DFT results

amorphous HfO₂ surface with OH at an areal density of 6.7 nm⁻², surface Hf atom (bonded to 6 O, and to O of the adsorbate; 3.2 Å below the adsorbate-free surface's top heavy atom) beside reacted HCOOH (split into CHO2 (on Hf) and H (on O)), 0.84 nm⁻² coverage by r2SCAN ΔSCF on r2SCAN+rVV10 geometries (remark: its lab check passed, but had no case like this; one small patch, and a learned potential made the glass; its calibration, in a metal, may not carry over; other products may be lower; less sure for a transition metal in a compound) -> Hf 4f7/2 binding energy (referenced to the vacuum level of the adsorbate-free surface, calibrated to one measured line) 20.73 eV